delafossite AgInO2 (R-3m, No. 166), biaxially strained by -3.6% in the (10-10) plane, cell otherwise fixed by PET-OMAD-S (machine-learned potential) → total energy per atom referenced to zero strain 42.97 meV atom⁻¹, average of the two in-plane principal stresses (tension taken as positive) -14.30 GPa
1T-HfSe2 (P-3m1, No. 164), +1.6% uniaxial deformation along [11-20], cell otherwise fixed by PET-MAD-S 1.6+D3(BJ) (machine-learned potential) → total energy per atom referenced to zero strain 2.251 meV atom⁻¹, uniaxial normal stress (compression negative) 1.768 GPa
Pb2ZrTiO6 (Pmm2), -1.5% biaxial strain in the (001) plane by PBEsol → total energy per atom referenced to zero strain 3.115 meV atom⁻¹, average of the two in-plane principal stresses (tension taken as positive) -2.262 GPa
CsCl-type RuSi (Pm-3m), +3% biaxial strain in the (110) plane by PW91 → total energy per atom referenced to zero strain 24.00 meV atom⁻¹, average of the two in-plane principal stresses (tension taken as positive) 9.759 GPa
half-Heusler TiPtSn (F-43m), -3% biaxial strain in the (001) plane by PBE → total energy per atom referenced to zero strain 22.79 meV atom⁻¹, average of the two in-plane principal stresses (tension taken as positive) -5.862 GPa
rubidium potassium sulfide RbKS3 (Cmc21, No. 36), -3% [001] uniaxial strain by LDA → total energy per atom referenced to zero strain 2.053 meV atom⁻¹, uniaxial normal stress (compression negative) -0.898 GPa
ordered Hf0.5Zr0.5Se2 (C2/m, No. 12), biaxially strained by +0.5% in the (100) plane by rev-vdW-DF2 → total energy per atom referenced to zero strain 0.535 meV atom⁻¹, average of the two in-plane principal stresses (tension taken as positive) 0.666 GPa
ordered Sc0.6In0.4N (R-3m, No. 166), -1.2% [0001] uniaxial strain by PET-OMat-S+D3(BJ) (machine-learned potential) → total energy per atom referenced to zero strain 1.570 meV atom⁻¹, uniaxial normal stress (compression negative) -3.594 GPa
PbZnSSe (P3m1, No. 156), -1.5% [1-100] uniaxial strain by PBE+D3(BJ) → total energy per atom referenced to zero strain 1.217 meV atom⁻¹, uniaxial normal stress (compression negative) -0.953 GPa
In4PAs2Sb (Pm, No. 6), biaxially strained by +0.75% in the (001) plane by PBEsol → total energy per atom referenced to zero strain 1.024 meV atom⁻¹, average of the two in-plane principal stresses (tension taken as positive) 0.770 GPa
NaHF2 (R-3m, No. 166), -2.4% [0001] uniaxial strain by r²SCAN → total energy per atom referenced to zero strain 1.454 meV atom⁻¹, uniaxial normal stress (compression negative) -1.901 GPa
A15 Nb3Al (Pm-3n), +1% biaxial strain in the (110) plane, other dimensions held by r²SCAN (remark: doubtful) → total energy per atom referenced to zero strain 1.492 meV atom⁻¹
WMoS2Te2 (P-6m2, No. 187), biaxially strained by +1.6% in the (10-10) plane by LDA → total energy per atom referenced to zero strain 3.287 meV atom⁻¹, average of the two in-plane principal stresses (tension taken as positive) 1.803 GPa
ordered CoGe0.5Si0.5 (P21, No. 4), +4.5% shear deformation between [001] and [010] by MACE-MPA-0 (machine-learned potential) → total energy per atom referenced to zero strain 8.057 meV atom⁻¹, τ 4.955 GPa
ordered Sn0.5Ge0.5 (I-4m2, No. 119), +2.4% [110] uniaxial strain by PET-OMAD-S (machine-learned potential) → total energy per atom referenced to zero strain 2.811 meV atom⁻¹, uniaxial normal stress (compression negative) 1.666 GPa
Ba2LaSbO6 (R-3, No. 148), biaxially strained by +2% in the (0001) plane by PBE → total energy per atom referenced to zero strain 7.935 meV atom⁻¹, average of the two in-plane principal stresses (tension taken as positive) 3.810 GPa